1. La4NiTe (P21/m): r2SCAN ρλ product along the least favorable axis 71.2 ×10⁻¹⁶ Ω m²
2. 1T-CrSe2: r²SCAN+rVV10 ρλ product along the least favorable axis 24.4 ×10⁻¹⁶ Ω m², current spin polarisation P 35 %
3. MgPdPt (Pm): r2SCAN ρλ product along the least favorable axis 17.9 ×10⁻¹⁶ Ω m²
4. ZrFe2Si2 (#139): r2SCAN ρλ product along the least favorable axis 33.0 ×10⁻¹⁶ Ω m²
5. Ti3Ir2Zn (#164): r2SCAN ρλ product along the least favorable axis 15.8 ×10⁻¹⁶ Ω m²
6. YNiSi2 (#166): r2SCAN ρλ product along the least favorable axis 17.1 ×10⁻¹⁶ Ω m²
7. ZrTa2P (#63): r2SCAN ρλ product along the least favorable axis 17.8 ×10⁻¹⁶ Ω m²
8. Ca4Ni3Cu (#25): r2SCAN ρλ product along the least favorable axis 29.1 ×10⁻¹⁶ Ω m²
9. La2Zn (Pnma): r2SCAN ρλ product along the least favorable axis 44.6 ×10⁻¹⁶ Ω m²
10. Y2UAs3 (#139): r2SCAN ρλ product along the least favorable axis 59.9 ×10⁻¹⁶ Ω m², current spin polarisation P -24 %
11. YTi2Ge2 (#139): r2SCAN ρλ product along the least favorable axis 35.4 ×10⁻¹⁶ Ω m²
12. Pt5SnSi (P4/mmm): r2SCAN ρλ product along the least favorable axis 45.5 ×10⁻¹⁶ Ω m²